N4 Sc1 Sn3 in Pm-3m by PBE -> volume 14 Å³ per atom
Ge2 Pt3 in Cmcm, +2.4% strain along the [010] axis, no transverse cell relaxation by PBEsol -> mean distance to the nearest neighbour 2.575 Å, shortest distance from Pt to its first shell of neighbours 2.557 Å, longest distance from Pt to its first shell of neighbours 2.971 Å
ZnO in P63/mmc by HSE06+D3(BJ) -> calculated smallest direct gap 2.330 eV; vs measured: ZnO (P63mc): band gap = 3.25 eV (direct)
Fe2 Ni3 Pt3 in P4mm by PET-OMat-S (machine-learned potential) -> formation energy -0.1 eV per atom
ordered Hf<sub>0.5</sub>Zr<sub>0.5</sub>C in R-3m, +2% biaxial strain parallel to (0001) by PBE -> strain normal to the (0001) plane -1.071 %
rutile NiF<sub>2</sub>, +1.6% biaxial strain parallel to (001) by HSE06 -> calculated smallest direct gap 5.933 eV, largest spin moment on one atom 1.782 μB; vs measured: unstrained NiF2 (P42/mnm): band gap = 9.0 eV; unstrained NiF2 (rutile, P42/mnm): ordered moment = 2 μB (for Ni)
Hf9Mn4B in P63/mmc by PBE -> volume 17 Å³ per atom
B2 RbCl, +2.4% biaxial strain parallel to (110) by GW (G0W0@PBEsol) -> calculated smallest direct gap 7.595 eV; vs measured: unstrained RbCl (rocksalt, Fm-3m): band gap = 8.2 eV (80 K, direct, Γ15(3/2)-Γ1 interband threshold, optical absorption)